Computed values

| Formula | Symmetry | Case | Theory | Remark | Result |
|---|---|---|---|---|---|
| C6H23N3NiO7Se | P-1 | - | rVV10 | - | formation energy -0.50 eV per atom |
| CoMn | P4/mmm | - | PBEsol | not the ground state; doubtful | mean distance to the nearest neighbour 2.413 Å; lattice constant c 3.468 Å |
| A-type Y₂O₃ | - | [1-100] axis strained uniaxially by -2.4% | mBJ | - | mean electron effective mass 0.91 electron masses |
| ordered Ta₀.₅Nb₀.₅ | I4₁/amd | - | MS1 | - | volume 17.7 Å³ per atom |